Calculated properties

According to MACE-MPA-0 (machine-learned potential), CoPtCu2 in I-4m2, no. 119 has a polycrystalline shear modulus in the Voigt-Reuss-Hill approximation of 60.11 GPa, a Young's modulus (Voigt–Reuss–Hill average) of 160.7 GPa, a single-crystal elastic constant C11 of 199.7 GPa, a single-crystal elastic constant C12 of 136.1 GPa, a single-crystal elastic constant C13 of 147.6 GPa and a single-crystal elastic constant C33 of 224.1 GPa.
According to PET-OMAD-S (machine-learned potential), Sr6AsP3 in Cm has a polycrystalline shear modulus in the Voigt-Reuss-Hill approximation of 16.76 GPa, a Young's modulus (Voigt–Reuss–Hill average) of 43.36 GPa, a highest Gamma-point phonon wavenumber of the calculated cell of 234.8 cm-1, an energy relative to the composition-weighted average of Sr3P2 and Sr3As2 in their P-3m1 forms of 1.647 meV/atom, a Poisson's ratio (Voigt–Reuss–Hill average) of 0.294 and a polycrystalline longitudinal sound velocity of 3.873 km s⁻¹.
According to PET-OMat-S (machine-learned potential), AgInTeSe in Pc, no. 7 has a polycrystalline shear modulus in the Voigt-Reuss-Hill approximation of 13.17 GPa, a Young's modulus (Voigt–Reuss–Hill average) of 35.55 GPa, a highest Gamma-point phonon wavenumber of the calculated cell of 185.3 cm-1, an energy relative to the composition-weighted average of AgInSe2 and AgInTe2 in their Pna21 forms of 7.414 meV/atom, a Poisson's ratio (Voigt–Reuss–Hill average) of 0.349 and a polycrystalline longitudinal sound velocity of 3.192 km s⁻¹.
At the MACE-MPA-0 (machine-learned potential) level, Au2AgZn4 in R-3m, no. 166 shows a polycrystalline shear modulus in the Voigt-Reuss-Hill approximation of 16.05 GPa, a Young's modulus (Voigt–Reuss–Hill average) of 45.27 GPa, a single-crystal elastic constant C11 of 123.5 GPa, a single-crystal elastic constant C12 of 81.73 GPa, a single-crystal elastic constant C13 of 58.67 GPa and a single-crystal elastic constant C33 of 115.5 GPa.
According to MACE-MPA-0+D3(BJ) (machine-learned potential), SiGeBi2Te6 in P31m has a polycrystalline shear modulus in the Voigt-Reuss-Hill approximation of 15.57 GPa, a Young's modulus (Voigt–Reuss–Hill average) of 39.66 GPa, a highest Gamma-point phonon wavenumber of the calculated cell of 363.0 cm-1, an energy relative to the composition-weighted average of SiBiTe3 and GeBiTe3 in their P-31m forms of 1.821 meV/atom and a Poisson's ratio (Voigt–Reuss–Hill average) of 0.273.
According to MACE-MPA-0 (machine-learned potential), Y4ZnC2Bi in P-6m2, no. 187 has a polycrystalline shear modulus in the Voigt-Reuss-Hill approximation of 33.25 GPa, a Young's modulus (Voigt–Reuss–Hill average) of 86.14 GPa, a single-crystal elastic constant C11 of 134.0 GPa, a single-crystal elastic constant C12 of 60.00 GPa, a single-crystal elastic constant C13 of 35.63 GPa and a single-crystal elastic constant C33 of 109.6 GPa.
According to PET-OMat-S (machine-learned potential), HfNbAg in P4/nmm, no. 129 has a polycrystalline shear modulus in the Voigt-Reuss-Hill approximation of 46.72 GPa, a Young's modulus (Voigt–Reuss–Hill average) of 124.5 GPa, a single-crystal elastic constant C11 of 171.7 GPa, a single-crystal elastic constant C12 of 103.9 GPa, a single-crystal elastic constant C13 of 96.37 GPa and a single-crystal elastic constant C33 of 179.8 GPa.
According to MACE-MPA-0 (machine-learned potential), Zr2Sn in Pnma has a polycrystalline shear modulus in the Voigt-Reuss-Hill approximation of 34.49 GPa, a Young's modulus (Voigt–Reuss–Hill average) of 92.74 GPa, a Poisson's ratio (Voigt–Reuss–Hill average) of 0.344, a polycrystalline longitudinal sound velocity of 4.432 km s⁻¹, an isotropic aggregate VS of 2.159 km s⁻¹ and a Debye temperature from elastic wave velocities of 255.7 K.
According to PET-OMAD-S (machine-learned potential), Sn2SiGe5C2 in Cm has a polycrystalline shear modulus in the Voigt-Reuss-Hill approximation of 39.36 GPa, a Young's modulus (Voigt–Reuss–Hill average) of 102.3 GPa, a highest Gamma-point phonon wavenumber of the calculated cell of 602.6 cm-1, an energy relative to the composition-weighted average of SnSi3C and SnGe3C in their Cm forms of 17.07 meV/atom, a Poisson's ratio (Voigt–Reuss–Hill average) of 0.300 and a HV (empirical estimate) of 5.943 GPa.
At the MEAM (force field) level, Pd7Cu5 in C2/m, no. 12 shows a polycrystalline shear modulus in the Voigt-Reuss-Hill approximation of 37.71 GPa, a Young's modulus (Voigt–Reuss–Hill average) of 105.0 GPa, a Poisson's ratio (Voigt–Reuss–Hill average) of 0.393, a polycrystalline longitudinal sound velocity of 4.348 km s⁻¹, an isotropic aggregate VS of 1.828 km s⁻¹ and a Debye temperature from elastic wave velocities of 261.5 K.
According to PET-OMAD-S (machine-learned potential), CuAgSnS2Se in P2_1, no. 4 has a polycrystalline shear modulus in the Voigt-Reuss-Hill approximation of 17.06 GPa, a Young's modulus (Voigt–Reuss–Hill average) of 46.87 GPa, a highest Gamma-point phonon wavenumber of the calculated cell of 341.0 cm-1, an energy relative to the composition-weighted average of Ag2SnS2Se and Cu2SnS2Se in their Cmc21 forms of 0.664 meV/atom, a Poisson's ratio (Voigt–Reuss–Hill average) of 0.374 and a polycrystalline longitudinal sound velocity of 3.981 km s⁻¹.
According to r2SCAN, AgZnHgGaS2Se2 in Cm, no. 8 has a polycrystalline shear modulus in the Voigt-Reuss-Hill approximation of 18.56 GPa, a Young's modulus (Voigt–Reuss–Hill average) of 50.20 GPa, a highest Gamma-point phonon wavenumber of the calculated cell of 367.2 cm-1, a Poisson's ratio (Voigt–Reuss–Hill average) of 0.352, a polycrystalline longitudinal sound velocity of 3.743 km s⁻¹ and an isotropic aggregate VS of 1.788 km s⁻¹.
At the MACE-MPA-0 (machine-learned potential) level, Ta5VCr2 in I4/mmm, no. 139 shows a polycrystalline shear modulus in the Voigt-Reuss-Hill approximation of 66.87 GPa, a Young's modulus (Voigt–Reuss–Hill average) of 181.9 GPa, a highest Gamma-point phonon wavenumber of the calculated cell of 252.0 cm-1, an energy relative to the composition-weighted average of V3Cr and Ta3Cr in their P4/mmm forms of 23.97 meV/atom, a Poisson's ratio (Voigt–Reuss–Hill average) of 0.360 and a polycrystalline longitudinal sound velocity of 4.716 km s⁻¹.
At the PBEsol level, LaCN2Cl in P2_1/m, no. 11 shows a polycrystalline shear modulus in the Voigt-Reuss-Hill approximation of 38.97 GPa, a Young's modulus (Voigt–Reuss–Hill average) of 101.2 GPa, a Poisson's ratio (Voigt–Reuss–Hill average) of 0.298, a polycrystalline longitudinal sound velocity of 5.443 km s⁻¹, an isotropic aggregate VS of 2.917 km s⁻¹ and a Debye temperature from elastic wave velocities of 388.6 K.
According to PET-MAD-S 1.6 (machine-learned potential), MgZr2Mo in P4/mmm, no. 123 has a polycrystalline shear modulus in the Voigt-Reuss-Hill approximation of 29.05 GPa, a Young's modulus (Voigt–Reuss–Hill average) of 76.57 GPa, a single-crystal elastic constant C11 of 146.4 GPa, a single-crystal elastic constant C12 of 54.29 GPa, a single-crystal elastic constant C13 of 51.05 GPa and a single-crystal elastic constant C33 of 70.36 GPa.
At the PET-OMat-S (machine-learned potential) level, ScRh4Ga3 in R-3m, no. 166 shows a polycrystalline shear modulus in the Voigt-Reuss-Hill approximation of 63.04 GPa, a Young's modulus (Voigt–Reuss–Hill average) of 168.1 GPa, a single-crystal elastic constant C11 of 257.3 GPa, a single-crystal elastic constant C12 of 133.1 GPa, a single-crystal elastic constant C13 of 110.9 GPa and a single-crystal elastic constant C33 of 288.5 GPa.
At the PET-OMat-S (machine-learned potential) level, Zr12Mn2CuAu in Cmmm, no. 65 shows a polycrystalline shear modulus in the Voigt-Reuss-Hill approximation of 37.52 GPa, a Young's modulus (Voigt–Reuss–Hill average) of 100.0 GPa, a highest Gamma-point phonon wavenumber of the calculated cell of 207.0 cm-1, an energy relative to the composition-weighted average of Zr6MnAu and Zr6MnCu in their Cmmm forms of 2.768 meV/atom, a Poisson's ratio (Voigt–Reuss–Hill average) of 0.333 and a polycrystalline longitudinal sound velocity of 4.475 km s⁻¹.
At the PBEsol level, AgLaO2 in R-3m, no. 166 shows a polycrystalline shear modulus in the Voigt-Reuss-Hill approximation of 24.22 GPa, a Young's modulus (Voigt–Reuss–Hill average) of 67.32 GPa, a single-crystal elastic constant C11 of 153.4 GPa, a single-crystal elastic constant C12 of 65.71 GPa, a single-crystal elastic constant C13 of 72.41 GPa and a single-crystal elastic constant C33 of 195.1 GPa.
According to SevenNet-l3i5+D3(BJ) (machine-learned potential), Ca2ZnO3 in Cmc2_1, no. 36 has a polycrystalline shear modulus in the Voigt-Reuss-Hill approximation of 30.09 GPa, a Young's modulus (Voigt–Reuss–Hill average) of 81.51 GPa, a Poisson's ratio (Voigt–Reuss–Hill average) of 0.354, a polycrystalline longitudinal sound velocity of 6.064 km s⁻¹, an isotropic aggregate VS of 2.880 km s⁻¹ and a Debye temperature from elastic wave velocities of 393.2 K.
According to MACE-MPA-0 (machine-learned potential), Ba3FeSn2O9 in P-3m1, no. 164 has a polycrystalline shear modulus in the Voigt-Reuss-Hill approximation of 65.42 GPa, a Young's modulus (Voigt–Reuss–Hill average) of 166.3 GPa, a single-crystal elastic constant C11 of 210.5 GPa, a single-crystal elastic constant C12 of 77.92 GPa, a single-crystal elastic constant C13 of 74.45 GPa and a single-crystal elastic constant C33 of 216.3 GPa.
At the EAM (force field) level, Pt4Cu5 in I4/mmm, no. 139 shows a polycrystalline shear modulus in the Voigt-Reuss-Hill approximation of 47.12 GPa, a Young's modulus (Voigt–Reuss–Hill average) of 130.1 GPa, a single-crystal elastic constant C11 of 270.2 GPa, a single-crystal elastic constant C12 of 109.9 GPa, a single-crystal elastic constant C13 of 162.8 GPa and a single-crystal elastic constant C33 of 218.9 GPa.
According to MACE-MPA-0 (machine-learned potential), spinel CdAl2O4 has a polycrystalline shear modulus in the Voigt-Reuss-Hill approximation of 64.20 GPa, a Young's modulus (Voigt–Reuss–Hill average) of 170.7 GPa, a single-crystal elastic constant C11 of 206.1 GPa, a single-crystal elastic constant C12 of 146.4 GPa, a single-crystal elastic constant C44 of 106.5 GPa and a Poisson's ratio (Voigt–Reuss–Hill average) of 0.329.
According to PET-OMAD-S (machine-learned potential), ZrPdGe in P2_1/m, no. 11 has a polycrystalline shear modulus in the Voigt-Reuss-Hill approximation of 74.65 GPa, a Young's modulus (Voigt–Reuss–Hill average) of 191.7 GPa, a Poisson's ratio (Voigt–Reuss–Hill average) of 0.284, a polycrystalline longitudinal sound velocity of 5.259 km s⁻¹, an isotropic aggregate VS of 2.889 km s⁻¹ and a Debye temperature from elastic wave velocities of 374.9 K.
At the SevenNet-0 (machine-learned potential) level, Ca2MgTe2S in Immm, no. 71 shows a polycrystalline shear modulus in the Voigt-Reuss-Hill approximation of 22.04 GPa, a Young's modulus (Voigt–Reuss–Hill average) of 56.50 GPa, a highest Gamma-point phonon wavenumber of the calculated cell of 240.0 cm-1, a Poisson's ratio (Voigt–Reuss–Hill average) of 0.281, a polycrystalline longitudinal sound velocity of 4.342 km s⁻¹ and an isotropic aggregate VS of 2.394 km s⁻¹.